{"compound": "freestanding Hf₀.₅Zr₀.₅O₂ membrane with (001) faces and 6 cation layers, derived from the polar oIII polymorph (Pca2_1)", "system": "spontaneous polarization along c, Hf and Zr on alternating atomic planes, 1 × 2 lateral cell, positive face gains and negative face loses 1 O²⁻ per 53 Å²", "method": "r²SCAN+rVV10", "remark": "not checked against measurements; it may have no barrier to the lower form; only metastable", "magnitude of the in-plane cation off-centering relative to the anions at the slab center [angstrom]": 0.016}